Computed values

| compound | space group | case | method | remark | result |
|---|---|---|---|---|---|
| reaction Co(CH3CH(CH2)NC(CH3)NCH(CH3)CH3)(iPr-amd)* → Co(iPr-amd)* + CH3CH(CH2)NC(CH3)NCH(CH3)CH3* on Co(0001) | - | iPr-amd: N,N'-diisopropylacetamidinate | RPBE//rev-vdW-DF2 | this method puts whole depositions too far uphill | energy change of the surface reaction, each species adsorbed on its own -0.63 eV |
| H_Al defect 4.9 Å beneath the Al/Sc-terminated (111) surface of Al3Sc | - | H sits at the side of the vacancy, whose formation is included | RPBE on rescaled rev-vdW-DF2 geometries | the same calculation in rev-vdW-DF2 missed its lab check on pure metals | substitution energy (H taken from gaseous ½ H2, Al returned to solid Al) 1.65 eV |
| GaN | - | fluorine dopant on a nitrogen site (F_N), trigonal C_3v center, charge q = +2 | DFT (r2SCAN) | - | average F–Ga bond length (4 bonds of the defect F, 72-site supercell, single k-point) 2.205 angstrom; net integrated spin magnetization 0 Bohr magnetons |
| Si32C16O48H32 supercell representing OSG (SiCOH) with one CH2 bridge per three oxygen bridges | - | one triplet O2 molecule, at rest in the lowest-energy site of one cell, centered 2.75 Å from the nearest atom of the pristine glass, shortest contact O–H 2.65 Å | r²SCAN+rVV10 | the glass is a bond-switching model; the search can miss sites where the gas takes an electron or reacts | highest harmonic eigenfrequency of the guest with the glass immobilised 1630 cm^-1; guest harm. vib. freq. (2nd highest, glass fixed) 70 cm^-1; harmonic vibrational frequency of the guest's 3rd highest mode with the glass atoms frozen 60 cm^-1; rigid-host harmonic frequency ω of guest mode 4 (in descending order of frequency) 50 cm^-1; rigid-host harmonic frequency ω of guest mode 5 (in descending order of frequency) 40 cm^-1; rigid-host harmonic frequency ω of guest mode 6 (in descending order of frequency) 30 cm^-1 |
| a-In-Zn-O (cation ratio In:Zn = 1:1) | - | O atom (bonded to 3 In and 2 Zn; 3.25 Å from the defect) at an O vacancy (charge 0; the missing O was bonded to 4 In; nearest metals In at 1.7 Å, In at 2.2 Å, In at 2.3 Å, In at 2.6 Å and Zn at 3.1 Å) | HSE06 on r²SCAN geometries | such values missed their lab check; a learned potential made the glass; includes a lasting rearrangement of the glass; the sign means little, as η is near 1 | oxygen-17 quadrupolar coupling C_Q -1.23 MHz |
| Si(100)-(2×1), with one Cl on each dimer atom | - | etch step (*Si)2(*SiCl)Si• + CH2F2(g) → (*Si)2(*SiCl)SiF + CH2F(g) (the dangling bond taking F from CH2F2), 1.18 nm² cell | RPBE//r²SCAN+rVV10 | not checked against measurements | pre-reaction adsorption energy (negative = favorable) 0.09 eV; ΔE (separated reactants → separated products) -0.42 eV; final-state energy relative to the separated reactants (products still adsorbed) -0.35 eV; E_des of the gaseous product -0.07 eV |
| removal of NH2 from gaseous SiF(NH2)2 to leave SiF(NH2) | - | - | ωB97M-V//ωB97X-D3(BJ) | not checked against measurements | BDE(0 K) 2.34 eV |
| pristine Ru(0001) | - | reaction Ru(EtCp)2 → C14H17Ru* + H* (by C-H scission; Ru(EtCp)2 = bis(ethylcyclopentadienyl)ruthenium) at a full inhibitor layer of diethyl disulfide (bound by Et2S2 → 2 C2H5S*; 2.5 per nm²), 1.57 nm² surface unit cell, gas-phase pressure of 10 Pa | transition-state theory on rev-vdW-DF2//r²SCAN+rVV10 | not checked against measurements; an unconfirmed saddle; the inhibitors move aside, over an unknown barrier; with estimated vibrations | Arrhenius parameter Ea for the rate constant from the adsorbed state at 250 °C 0.62 eV; log10(k/s⁻¹) from the adsorbed state at 250 °C 6.9; base-10 logarithm of the reverse rate coefficient in s⁻¹ at 250 °C 10.0; log10 of the reactive sticking coefficient at 250 °C -7.7 |
| hydroxylated (101) face of α-cristobalite (SiO2) bearing 4.9 Q³ silanols per nm² | - | etch step (*CH2)SiF2(CH3) + HF(g) + NH3(g) → *CH3 + NH3(g) + SiF3(CH3)(g) (HF breaking the last Si-C back bond, with NH3 as the proton's relay), periodic slab with a lateral area of 1.63 nm² | HSE06-D3(BJ)//r²SCAN+rVV10 with a ωB97M-V cluster correction | r2SCAN+rVV10 missed its lab check on barriers; a higher saddle may lie on the way; the saddle covers only a later part of the step; the saddle covers only part of the step | reverse activation energy relative to the adsorbed products 2.28 eV |
| gaseous Al(guan)3 | - | guan: N,N'-diisopropyl-2-dimethylamidoguanidinato | PBE0-D3(BJ) | - | permanent electric dipole moment 0.43 D; ε_HOMO -5.27 eV; computed HOMO–LUMO gap 5.03 eV; ZPE 2296.9 kJ mol⁻¹; standard molar entropy at 298 K 1054 J/(mol K); wavenumber of the strongest IR-active mode in the harmonic approximation 1579 cm^-1 |
| gas-phase ligand exchange Cu(Me-amd) + Zn(C2H5)2 → Cu(C2H5) + Zn(Me-amd)(C2H5) | - | Me-amd: N,N'-dimethylacetamidinate | ωB97X-D3(BJ) | - | internuclear separation of the reacting Cu–N bond in the first reactant 2.03 angstrom; Mayer bond order of the first reactant's reacting copper–nitrogen bond 0.94; Hirshfeld partial charge on the Cu atom of the first reactant 0.38 e; d(Zn–C) of the reacting bond in the second reactant 1.96 angstrom; BO_Mayer(Zn–C) of the reacting bond in reactant 2 0.97; Zn Hirshfeld charge (reactant 2) 0.48 e |
| amorphous In-Ga-Zn-O (In:Ga:Zn = 1:2:1) | - | O atom (bonded to 1 In and 3 Ga; 3.61 Å from the defect) at interstitial H (charge +1; as a hydroxyl; nearest metals Ga at 2.5 Å, In at 2.7 Å, Zn at 2.7 Å, In at 2.9 Å and Ga at 2.9 Å) | DFT (r2SCAN) | such values missed their lab check; a learned potential made the glass | oxygen-17 quadrupolar coupling C_Q -3.08 MHz; quadrupolar asymmetry 0.36 |
| H_i near the a-HfO2/a-SiO2 interface | - | z = 2.5 Å into a-SiO2 (z = 0 at interface 2), nearest bonded atoms 1 O at q = +1 and 1 Si at q = -1 | HISS | one site in one model; shallow levels aren't counted; includes a wider rearrangement of the stack | stable charge state at the VBM of amorphous HfO2 1 e; q at EF = E_CBM of amorphous HfO2 -1 e |
| one Zn atom on free-standing graphene with a four-atom hole (one C and its three neighbours) | - | at the transition state for passing through | r²SCAN+rVV10 | a lower path may be missing | magnitude of z relative to the sheet midplane 1.24 angstrom; net Bader charge of Zn 0.78 e; shortest Zn–C interatomic distance 1.89 angstrom; E_def of the sheet 2.01 eV |
| melt-quenched amorphous InGaZnO4 (quench rate 270 K/ps) | - | O atom (of a hydroxyl; neighbours Zn at 2.04 Å (which has 4 O), Zn at 2.08 Å (4 O), Ga at 2.17 Å (3 O); H at 0.979 Å; 0.98 Å from the defect) at interstitial H (charge -1; as a hydroxyl; nearest metals Zn at 2.4 Å, Zn at 2.5 Å, Ga at 2.5 Å, Zn at 2.9 Å and Zn at 3.1 Å) | DFT (r2SCAN) | such values missed their lab check; a learned potential made the glass; metals trap two of the electrons, and in HSE06 such forms are almost never as stable as charge +1 | oxygen-17 quadrupolar coupling C_Q -5.33 MHz; quadrupolar asymmetry 0.78 |
| WSi2 | I4/mmm | nickel dopant on a tungsten site (Ni_W) | DFT (r2SCAN) | not checked against measurements | relative formation energy of Ni (most stable site = 0) under extreme W-rich conditions, at which a native defect forms at no energy cost 4.67 eV; relative formation energy of Ni (most stable site = 0) under extreme Si-rich conditions, at which a native defect forms at no energy cost 0.00 eV; formation energy relative to the most stable Ni site, at the midpoint of the chemical potential range 0.54 eV |